compound  symmetry  system  theory  remark  result
magnesium-doped zinc blende BeO, 4.17 at.% on the cation sublattice  -  0 GPa, Be₄₆Mg₂O₄₈ quasirandom supercell, single configuration  r²SCAN+rVV10  -  average Bader charge of Be 1.75 e; average Bader charge of Mg 1.72 e; average Bader charge of O -1.75 e
hydroxylated hexagonal La2O3(0001), with 10.0 OH per nm²  -  reaction O-H* + Ti(NMe2)4 → O-Ti(NMe2)3* + HNMe2 (first ligand exchange), 1.20 nm² cell  rev-vdW-DF2//r²SCAN+rVV10  r2SCAN+rVV10 missed its lab check on barriers  energy barrier measured from the adsorbed state 0.27 eV; E_TS − E(separated reactants) -0.77 eV; backward barrier from the adsorbed products 0.77 eV; ΔE‡_overall, largest rise from any state to a subsequent one, desorption step included 0.27 eV
bare monoclinic ZrO2(001)  -  ordered monolayer of the carboxylic acid C19H38O2 (R-COOH → RCOO* + H*, R = octadecyl, H* on a surface anion), 2.48 molecules per nm², 2 per cell  rev-vdW-DF2  not checked against measurements; the surface may rebuild to a lower form; includes a rearrangement of the surface  energy change per molecule on reaction of the gas with the uncoated surface (negative if energy is released) -3.70 eV; energy change per unit area on reaction of the gas with the uncoated surface (negative if energy is released) -9.2 eV/nm²
amorphous In-Zn oxide (In:Zn = 5:1)  -  O atom (bonded to 3 In and 1 Zn at 1.95 to 2.19 Å), defect-free, quenched sample 5  DFT-r2SCAN  such values missed their lab check; a learned potential made the glass  NQCC C_Q for ¹⁷O -0.85 MHz; electric field gradient asymmetry parameter 0.81
m-hafnium oxide  -  H–O complex (Hᵢ–Oᵢ), N↑ − N↓ equivalent to 1 μB at q = -2 and 0 μB at q = -3, higher-lying local minimum at q = -3  DFT-HSE06  one charge is never the lowest (negative U); the pair isn't bound at some charges; from an extrapolated curve; such values missed their lab check  reorganisation energy λ for q = -3, starting at the q = -2 equilibrium geometry 3.59 eV
2H-tungsten diselenide  P6₃/mmc  Cl–H complex (Cl_Se–Hᵢ), 2H polytype, at the measured lattice, charge 0, Cs symmetry, atom: the defect's H, with 1 W and 1 Cl as neighbours  DFT-r2SCAN  -  largest wavenumber from the one-atom partial Hessian (rest of the lattice frozen) 2363 1/cm; Einstein-oscillator wavenumber ν̃_E for one atom vibrating along its second-stiffest axis in an otherwise rigid lattice 773 1/cm; lowest principal Einstein frequency of the atom with the rest of the lattice held fixed 646 1/cm
amorphous Ga-Zn oxide (Ga:Zn = 5:1)  -  Ga atom (bonded to 4 O; 3.90 Å from the defect) at interstitial H (charge +1; as a hydroxyl; nearest metals Ga at 2.3 Å, Ga at 2.8 Å, Ga at 2.9 Å, Zn at 2.9 Å and Ga at 3.1 Å)  DFT-r2SCAN  such values missed their lab check; a learned potential made the glass  ⁷¹Ga quadrupolar coupling constant C_Q -19.5 MHz; electric field gradient asymmetry parameter 0.57
Si₂H₆ on the Co/Si-terminated (100) surface of CoSi at an initial PF₃ coverage of 4.3 nm⁻²  -  slab area 1.17 × 10⁻¹⁴ cm² per cell  optB88-vdW//rev-vdW-DF2  the same calculation in rev-vdW-DF2 missed its lab check on clean surfaces  E_ad (negative = bound) -1.18 eV
4H-SiC  P63mc  Si on C's site next to interstitial O, 4H polytype, charge +1, spin 1/2, on the quasi-cubic site of C, about C1 symmetry, nucleus: C with 4 Si at 1.89 to 1.91 Å, 2.88 Å from the atom with the most spin  PBEsol on HSE06 geometries  this charge is never the stable one  A_iso(¹³C) 70.9 MHz; axial component b of the carbon-13 hyperfine tensor (A∥ = a + 2b) 13.0 MHz; spin-up minus spin-down electron count in the atom's Voronoi cell 0.143 electrons
the aqueous equilibrium [Ag(C3H2O4)(H2O)2]⁻ + C3H2O4²⁻ ⇌ [Ag(C3H2O4)2]³⁻ + 2 H2O  -  ligand, in any protonation state: malonate  LC-ωPBE-D3(BJ)/SMD//B3LYP-D4 with no outer waters  the same calculation in ωB97M-V/SMD missed its lab check; the method's mean absolute error on like measurements is 10.4 log units  log K for binding at 25 °C 3.6
α-cristobalite SiO2(101) with 4.9 single silanols per nm²  -  reaction O-SiH2(NEt2)* + O3 → O-SiH2(NEtCHMe-OOOH)* (oxidant's insertion; following O-H* + SiH2(NEt2)2 → O-SiH2(NEt2)* + HNEt2; the grafted Si is bonded to one O of the surface), 1.63 nm² cell  r²SCAN+rVV10  other bonds change too  bond distance of the new C-O bond in the product state 1.49 Å; bond distance of the new H-O bond in the product state 0.97 Å
ZB gallium arsenide  -  Pt incorporated on the Ga sublattice (Pt_Ga), charge +1, spin 1, about Cs symmetry, nucleus: As with 4 Ga at 2.45 to 2.46 Å, 6.18 Å from the atom with the most spin  DD-PBE0 on HSE06 geometries  the ground state is unsure; sensitive to the k-mesh  arsenic-75 quadrupolar coupling constant C_Q 15.9 MHz; spin-up minus spin-down electron count in the atom's Voronoi cell 0.024 electrons
InGaZnO4  P2/m  Li on Zn's site next to N on O's site, with its cations ordered, on the O site with 2 Ga + 2 Zn neighbours at a mean 2.03 Å, net spin 2 μB at charge +2 and 1 μB at charge +1, in a metastable form at charge +2  DD-r²SCAN  one charge is never the lowest (negative U); such values missed their lab check  reorganisation energy λ for q = +2, starting at the q = +1 equilibrium geometry 1.46 eV; S_HR in charge state +2, from the geometry of charge state +1 58; ħω_eff, charge state q = +2, along the +2/+1 configuration coordinate 22 meV; reorganisation energy λ for q = +1, starting at the q = +2 equilibrium geometry 1.65 eV; S_HR in charge state +1, from the geometry of charge state +2 52; ħω_eff, charge state q = +1, along the +2/+1 configuration coordinate 29 meV
wurtzite AlN co-doped with Ga (4.17% of cation sites) and Gd (4.17% of cation sites)  -  0 GPa, Al₄₄Ga₂Gd₂N₄₈ quasirandom supercell, single configuration  DFT-PBEsol  -  static dielectric constant in the c-plane, strain-clamped 8.76; clamped static relative permittivity along the c axis 10.35
amorphous In-Ga oxide (In:Ga = 1:5)  -  O atom (of a hydroxyl; neighbours Ga at 1.87 Å (which has 4 O), Ga at 2.06 Å (5 O); H at 0.972 Å; 0.97 Å from the defect) at interstitial H (charge +1; as a hydroxyl; nearest metals Ga at 2.4 Å, Ga at 2.5 Å, Ga at 2.6 Å, Ga at 2.8 Å and Ga at 3.1 Å)  DFT-r2SCAN  not checked against measurements; a learned potential made the glass; includes a lasting rearrangement of the glass; without the cell's charged background, about 0.2 eV higher per unit of positive charge; with the core hole its sign may differ  initial-state O 1s core-level shift (CLS) from the mean O binding energy in the defect-free film 0.38 eV; initial-state O 1s core-level binding energy shift relative to the same atom in the defect-free structure 0.52 eV
Si₃N₄(101̄0) (β phase, NH₂: 4.5 nm⁻², NH: 4.5 nm⁻²)  -  surface N atom (bonded to 2 H and Si, and to B of the adsorbate; donating 2 H bonds to N; 0.1 Å above the adsorbate-free surface's top heavy atom) beside intact adsorbed BCl3, surface coverage 0.76 nm⁻²  r²SCAN+rVV10  -  smallest bond length d(N–H) 1.03 Å; longest N–H bond length 1.04 Å; N–Si bond length 1.84 Å; length of the N-B bond to the adsorbed species 1.58 Å; H···N length of the shortest donated hydrogen bond 1.92 Å
interstitial H near the interface of nitrided SiO2 on Si0.75Ge0.25(110) strained to Si  -  5.1 Å from interface 2 in a-SiO₂, bonded to 1 O for q = +1 and to 1 Si for q = -1  DFT-HSE06  one site in one model; one charge is only metastable; its depth differs with its charge; this method missed its lab check  energy of the +1/0 transition level relative to the valence-band edge of Si₀.₇₅Ge₀.₂₅ 1.47 eV; E_C − E_t (+1/0, Si₀.₇₅Ge₀.₂₅) -0.57 eV; +1/0 trap level above the valence band edge of amorphous SiO₂ 5.31 eV; (+1/0) charge transition level below the CBM of amorphous SiO₂ 2.16 eV; energy of the 0/-1 transition level relative to the valence-band edge of Si₀.₇₅Ge₀.₂₅ -0.44 eV; E_C − E_t (0/-1, Si₀.₇₅Ge₀.₂₅) 1.34 eV
the gas-phase abstraction TaF5 + GeH3 → TaF4 + GeH3F  -  -  ωB97M-V//ωB97X-D3(BJ)  this method missed its lab check on transition metals' reaction enthalpies; strong spin-orbit coupling is left out  enthalpy of reaction at 298 K 45.2 kJ mol⁻¹; free enthalpy of reaction Δ_rG at 100 °C and 1 bar 40.3 kJ mol⁻¹; free enthalpy of reaction Δ_rG at 200 °C and 1 bar 38.9 kJ mol⁻¹; free enthalpy of reaction Δ_rG at 300 °C and 1 bar 37.6 kJ mol⁻¹; free enthalpy of reaction Δ_rG at 400 °C and 1 bar 36.3 kJ mol⁻¹
fluorine-terminated silicon (110) with one Si-F bond per top-layer atom  -  etch step (*Si)(*SiF)2SiF + HCl(g) → (*Si)(*SiF)SiClF + *SiHF (HCl breaking the Si-Si chain bond), simulation box with 1.25 nm² in-plane area  HSE06-D3(BJ)//r²SCAN+rVV10  its k-points omit Γ, so the gap may be too wide  computed initial thin-slab band gap including surface states 2.43 eV; slab valence band maximum (VBM) including surface states, relative to vacuum, before reaction -7.38 eV; E_LUMO (slab, before reaction, vs. vacuum) -4.95 eV; computed thin-slab bandgap (transition state, surface states included) 2.36 eV; computed thin-slab band gap including surface states with the products adsorbed 2.45 eV
bixbyite indium oxide  Ia3̄  Co incorporated on the In sublattice (Co_In), charge -1, spin 3/2, on the In site with 6 O at a mean 2.19 Å, about C2 symmetry, nucleus: In with 6 O at 2.15 to 2.24 Å, 3.32 Å from the atom with the most spin, mean of 2 alike  DD-PBE0 on HSE06 geometries  rough, as it's sensitive to the k-mesh; the isotropic part lacks core polarization  ¹¹⁵In isotropic hyperfine constant -8.65 MHz; ¹¹⁵In dipolar hyperfine coupling T (A∥ = A_iso + 2T) 0.35 MHz
gaseous SiH2(NHtBu)2  -  name: bis(tert-butylamino)silane (BTBAS)  G0W0@ωB97X-D3(BJ)//ωB97X-D3(BJ)  not checked against measurements  vertical ionization energy from occupied level 19 (counted from the HOMO, degenerate levels as one) 22.3 eV; vertical ionization energy from occupied level 20 (counted from the HOMO, degenerate levels as one) 24.2 eV; vertical ionization energy from occupied level 21 (counted from the HOMO, degenerate levels as one) 27.4 eV
ZrCl₄ on a fluorinated rutile GeO₂(110) slab with 5.6 terminal and 5.6 bridging F per square nanometre  -  molecularly adsorbed at 0.93 per nm²  r²SCAN+rVV10  -  d_min(Zr_ads-F_surf) 2.49 Å; maximum change in Zr–Cl bond length upon adsorption 0.044 Å
bare InP(110)  -  etch step *In + *PH2 + HF(g) → *In-F + PH3(g) (HF turning PH2 into PH3; once the site has reacted with 2 HF), 1.47 nm² cell  HSE06-D3(BJ)//r²SCAN+rVV10  not checked against measurements; a higher saddle may lie on the way; the saddle covers only a later part of the step; the saddle covers only part of the step  backward barrier from the surface-bound products 0.59 eV
p(2×2)-O/Ir(111) (0.25 ML, fcc hollow)  -  N atom (bonded to 2 C and Ta; N-C 1.45 to 1.46 Å, N-Ta 2.04 Å; one of 2 alike) of intact adsorbed Ta(NMe2)5, surface coverage 0.98 nm⁻²  RPBE ΔSCF on r²SCAN+rVV10 geometries  not checked against measurements; at best metastable, as a reacted form is lower; the hole is probably overscreened in this small cell  core-level N 1s binding-energy shift (relative to N bonded to 2 C and Ta in gaseous Ta(NMe2)5, which has several such atoms, after adding the adsorbate-free surface's work function) 0.46 eV
one Mn atom on free-standing pristine monolayer 1H-WSe2, at 4% biaxial tension  -  at its deepest site  r²SCAN+rVV10  -  atom–sheet distance, measured from the sheet's mid-plane 0.01 Å; Bader partial charge of manganese 0.60 e; atomic moment of manganese by Hirshfeld analysis 2.57 μ_B; net spin moment 3 μ_B; shortest Mn-W distance 2.36 Å; shortest Mn-Se distance 2.55 Å
amorphous In-Ga-Zn oxide (In:Ga:Zn = 1:3:2)  -  O atom (neighbours Ga at 1.85 Å (which has 4 O), Ga at 1.90 Å (4 O), Zn at 1.92 Å (4 O); 2.28 Å from the defect) at an O vacancy (charge 0; the missing O was bonded to 1 In, 1 Ga and 2 Zn; nearest metals In at 1.5 Å, Zn at 1.8 Å, Ga at 2.0 Å, Zn at 2.5 Å and Ga at 3.6 Å)  r²SCAN with half a core hole  such values missed their lab check; a learned potential made the glass  O K-edge onset energy relative to that of the same atom in the defect-free cell -0.47 eV; O K-edge XAS centroid shift vs. the same atom in the defect-free structure -0.24 eV
Si(110) (rest of the surface covered with H)  -  reaction SnH3* + H* → SnH2* + H2(g) (elimination from an adsorbed fragment; the group's H leaves with the other site's H) at two bonded surface atoms (Ge-SnH3 and Ge-H), simulation box cross-sectional area: 1.25 nm2  r²SCAN+rVV10  so low a frequency is only rough  transition-state ν_imag (lower bound) 100 1/cm
oxidative addition reaction CoH(PF₃)₃ + SiH₄ → CoH₂(SiH₃)(PF₃)₃ in the gas phase  -  -  collision theory for hard spheres 5 Å across  not checked against measurements; no saddle was found, and the real rate may be far lower; may be far slower at low pressure  log10 of an upper bound on the high-pressure-limit rate coefficient in cm³ molecule⁻¹ s⁻¹ at 100 °C -9.4; log10 of an upper bound on the high-pressure-limit rate coefficient in cm³ molecule⁻¹ s⁻¹ at 200 °C -9.3; log10 of an upper bound on the high-pressure-limit rate coefficient in cm³ molecule⁻¹ s⁻¹ at 300 °C -9.3; log10 of an upper bound on the high-pressure-limit rate coefficient in cm³ molecule⁻¹ s⁻¹ at 400 °C -9.3
amorphous Ga-Zn-O with Ga:Zn = 2:1  -  Zn atom (bonded to 4 O; 2.69 Å from the defect) at interstitial H (charge -1; as a hydroxyl; nearest metals Ga at 2.4 Å, Zn at 2.7 Å, Ga at 2.8 Å, Ga at 3.0 Å and Ga at 3.0 Å)  HSE06 on r²SCAN geometries  such values missed their lab check; a learned potential made the glass; metals trap two of the electrons  electric quadrupole interaction constant C_Q(⁶⁷Zn) 22.7 MHz
a 6-atom Cu cluster on bare Ge(100), with buckled dimers (p(2×2))  -  lowest form found, unreacted with the surface  r²SCAN+rVV10  this method missed its lab check; an atom lies within the surface; includes the cost of raising sunken adatoms to the surface; rests on an intact structure that is metastable against reacting with the surface  E_b/n relative to isolated adatoms (positive = attractive) -0.02 eV
Si₂H₆ adsorbed on a silicon-terminated Mo₃Si(110) slab precovered with 14.8 fluorine atoms per nm²  -  slab area 1.35 × 10⁻¹⁴ cm² per cell  r²SCAN+rVV10//rev-vdW-DF2  the same calculation in rev-vdW-DF2 missed its lab check on clean surfaces; the surface itself rearranges; the layer rearranges into a lower form than its reference; it may split as it lands; may include a further rebuilding of the surface  E_ad (negative = bound) -0.32 eV
Cl_O in amorphous In-Ga-Zn-O (In:Ga:Zn = 1:4:1)  -  oxygen position formerly bound to gallium (1.91 Å), zinc (1.92 Å) and indium (2.44 Å)  HISS  a learned potential made the glass; not checked against measurements; one site in one model  Fermi level, counted upwards from the conduction band minimum, at which the ion takes two electrons and parts into a neutral O vacancy and a distant ion (charge +1) 0.44 eV